Calculated properties

According to r2SCAN, an O atom (bonded to 1 Ga and 2 Zn; 2.41 Å from the defect) at an O vacancy holding one H (charge -1; as H on metal; the missing O was bonded to 2 In and 1 Ga; nearest metals Ga at 1.5 Å, In at 1.8 Å, In at 2.3 Å, Zn at 3.1 Å and Zn at 3.2 Å) in amorphous InGaZnO4 generated with a cooling rate of 3 K/ps (remark: not checked against measurements; a learned potential made the glass; it may ionize in a larger cell; metals trap two of the electrons, and in HSE06 such forms are almost never as stable as charge +1; without the cell's charged background, about 0.2 eV higher per unit of positive charge; with the core hole its sign may differ) has an O 1s binding energy shift in the initial-state approximation, relative to the O mean in the pristine film of -0.78 eV and a defect-induced initial-state shift in the O 1s binding energy of the same atom of -0.30 eV.